First-principles data

| crystal | symmetry | method | calculated electronic band gap [eV] |
|---|---|---|---|
| ScAgCuGa | #216 | HSE | 0.00 |
| CdHfPd₂ | #225 | PBEsol+DMFT | 0.00 |